DFT results

The reaction F* + Hf(NEtMe)4 → NEtMe* + HfF(NEtMe)3 (Hf(NEtMe)4 = tetrakis(ethylmethylamido)hafnium) on a-HfO2 (F coverage: 6.7 nm⁻²) (lateral cell area: 1.19 nm²) was studied in r2SCAN+rVV10 (remark: not checked against measurements; one patch of a glass that a learned potential made; the slab has a lower form), where its reaction energy (from the separated reactants to the adsorbed products) equals -2.54 eV, its reaction energy (from the separated reactants to the separated products) equals -0.35 eV and its desorption energy of the gaseous product equals 2.19 eV.
The reaction C8H20NSi* + H2O → SiMe2(nBu)(NMe2) + OH* at a full inhibitor layer of butyl(dimethylamino)dimethylsilane (bound by SiMe2(nBu)(NMe2) → SiC8H20N* + ½ H2; 2.0 per nm²) on clean (110) surface of tungsten (lateral cell area: 1.48 nm²) was studied in r2SCAN+rVV10 (remark: this method missed its lab check on layers' densities and losses), where its reaction energy (from the separated reactants to the adsorbed products) equals -0.93 eV, its reaction energy (from the separated reactants to the separated products) equals 0.21 eV and its desorption energy of the gaseous product equals 1.14 eV.
Within r2SCAN+rVV10, the reaction O-[C3H9Si]* + ZrCp(NMe2)3 → O-Zr(C5H5)(NMe2)2* + [C3H9Si]NMe2 (ZrCp(NMe2)3 = (cyclopentadienyl)tris(dimethylamido)zirconium) at a full inhibitor layer of (dimethylamino)trimethylsilane (bound by SiMe3(NMe2) + H* → SiC3H9* + C2H7N; 2.8 per nm²), less one molecule per cell, on amorphous SiO2 with 4.1 OH per nm² (1.45 nm² cell) (remark: not checked against measurements; one patch of a glass that a learned potential made; the slab has a lower form) is found to have a reaction energy (from the separated reactants to the separated products) of 0.11 eV.
The reaction Si-H* + PH2(tBu) → Si-PH(tBu)* + H2 (PH2(tBu) = (tert-butyl)phosphine) on Si0.5Ge0.5(100)-(2×1) slab with one H adsorbed on each atom of the surface dimers (lateral cell area: 1.22 nm²) was studied in ωB97M-V//r2SCAN+rVV10 (remark: not checked against measurements; one random arrangement of the alloy), where its reaction energy (from the separated reactants to the separated products) equals -0.34 eV.
Within r2SCAN+rVV10, the reaction SiH3(NSi2H6) → SiH3* + NSi2H6* at a full inhibitor layer of aniline (bound by aniline → C6H6N* + ½ H2; 5.4 per nm²), less one molecule per cell, on clean (111) surface of copper (lateral cell area: 1.48 nm²) (remark: not checked against measurements; includes a rearrangement of the surface; other bonds change too; the inhibitors move aside, over an unknown barrier) is found to have a reaction energy (from the separated reactants to the adsorbed products) of -0.17 eV.
The reaction Si-H* + GeCl4 → Si-Cl* + GeHCl3 on hydrogen-terminated silicon (110) surface with one H atom on each topmost Si (lateral cell area: 1.25 nm²) was studied in r2SCAN+rVV10 (remark: not checked against measurements), where its reaction energy (from the separated reactants to the adsorbed products) equals -0.69 eV, its reaction energy (from the separated reactants to the separated products) equals -0.38 eV and its desorption energy of the gaseous product equals 0.31 eV.
The reaction SiMe3(NMe2) → C5H14NSi* + H* (by C-H scission, on the surface's metal atoms; SiMe3(NMe2) = (dimethylamino)trimethylsilane) on bare cubic TaN(100), distorted (1.54 nm² cell) was studied in optB88-vdW//r2SCAN+rVV10 (remark: not checked against measurements; a structure isn't fully relaxed; its electronic state is in doubt; the ideal slab's distortion is peculiar to this cell), where its reaction energy (from the separated reactants to the adsorbed products) equals -2.39 eV.
The reaction O-H* + Ru(tmm)(CO)3 → O-Ru(CO)3(tmm·H)* (Ru(tmm)(CO)3 = tricarbonyl(trimethylenemethane)ruthenium) at a full inhibitor layer of ethanol (bound by EtOH + OH* → C2H5O* + H2O; 3.4 per nm²), less one molecule per cell, on amorphous MoO3 surface bearing 4.1 OH groups per square nanometer, a model of the native oxide on Mo metal (lateral cell area: 1.46 nm²) was studied in rev-vdW-DF2//r2SCAN+rVV10 (remark: not checked against measurements; one patch of a glass that a learned potential made), where its reaction energy (from the separated reactants to the adsorbed products) equals -0.99 eV.
The reaction C5H7N2* + H2 → IMe + H* at a full inhibitor layer of 1,3-dimethylimidazol-2-ylidene (bound by IMe → C5H7N2* + ½ H2; 3.4 per nm²) on clean TiN(100) (lateral cell area: 1.78 nm²) was studied in RPBE//r2SCAN+rVV10 (remark: r2SCAN+rVV10 missed its lab check on layers' densities and losses), where its reaction energy (from the separated reactants to the adsorbed products) equals 0.35 eV, its reaction energy (from the separated reactants to the separated products) equals -0.53 eV and its desorption energy of the gaseous product equals -0.88 eV.
Within rev-vdW-DF2//r2SCAN+rVV10, the reaction Mo(CO)6 → Mo(CO)5* + CO* at a full inhibitor layer of iodoethane (bound by EtI → C2H5* + I*; 2.6 per nm²), less one molecule per cell, on clean (110) surface of molybdenum (lateral cell area: 1.54 nm²) (remark: not checked against measurements; other bonds change too; the inhibitors move aside, over an unknown barrier) is found to have a reaction energy (from the separated reactants to the adsorbed products) of -3.40 eV.
Within r2SCAN+rVV10, the reaction Ru(acac)3 → C15H20O6Ru* + H* (by C-H scission; Ru(acac)3 = tris(acetylacetonato)ruthenium) at a full inhibitor layer of (dimethylamino)trimethylsilane (bound by SiMe3(NMe2) → SiC5H14N* + ½ H2; 1.9 per nm²) on clean (0001) surface of ruthenium (lateral cell area: 1.57 nm²) (remark: not checked against measurements; the inhibitors move aside, over an unknown barrier) is found to have a reaction energy (from the separated reactants to the adsorbed products) of -0.90 eV.
The reaction Ru(acac)2(CO)2 → Ru(acac)(CO)2* + acac* (Ru(acac)2(CO)2 = bis(acetylacetonato)dicarbonylruthenium) on hydroxylated monoclinic ZrO2(-111) facet bearing 4.5 bridging OH groups per square nanometer (lateral cell area: 1.33 nm²) was studied in HSE06-D3(BJ)//r2SCAN+rVV10 (remark: not checked against measurements), where its reaction energy (from the separated reactants to the adsorbed products, with the surface annealed) equals -2.48 eV.
Within optB88-vdW//r2SCAN+rVV10, the reaction [C6H6N]* + MoCl5 → Cl* + [C6H6N]MoCl4 at a full inhibitor layer of aniline (bound by aniline + OH* → C6H6N* + H2O; 3.8 per nm²) on disordered RuO2 layer on Ru(0001), with 3.8 OH per nm² (a model of ruthenium's native oxide) (1.57 nm² cell) (remark: not checked against measurements; its electronic state is in doubt; one patch of a glass that a learned potential made) is found to have a reaction energy (from the separated reactants to the separated products) of 0.10 eV.
The reaction MoO2Cl2 → MoO2Cl* + Cl* at a full inhibitor layer of acetylacetone (enol) (bound by Hacac + OH* → C5H7O2* + H2O; 2.8 per nm²) on w-CoO(0001) with a bridging OH density of 5.7 × 10¹⁴ cm⁻² (Co native oxide model) (lateral cell area: 1.40 nm²) was studied in r2SCAN+rVV10 (remark: not checked against measurements), where its reaction energy (from the separated reactants to the adsorbed products) equals -2.32 eV.